TlMgVBr6 (C2) by r²SCAN+U+rVV10 → magnetic polarization J 0.083 T
Ba₃ScNb₂O₉ (No. 164) by r2SCAN meta-GGA → Drude plasma frequency 2.77 eV, square root of the mean-square Fermi velocity 4.19 ×10⁵ m/s, ρ0 × λ 27.0 ×10⁻¹⁶ Ω m², smallest intraband plasma frequency 2.68 eV, maximum plasma frequency 2.81 eV, ρ × λ (best axis) 26.6 ×10⁻¹⁶ Ω m²